Crystal; System; Method; Minimum Ru-Ru bond length between adsorbate and surface [Å]; Minimum adsorbate–surface N–Ru distance [Å]; Minimum adsorbate–surface C–Ru distance [Å]; Length of the longest C-N bond within the adsorbed species [Å]; Internal C-C bond length of the adsorbate [Å]; d_Ru–N of the adsorbed species [Å]
Ru(Me-amd)(CO) adsorbed on Ru(0001); Me-amd: N,N'-dimethylacetamidinate; rev-vdW-DF2; 2.35; 2.12; 2.04; 1.49; 1.51; 2.23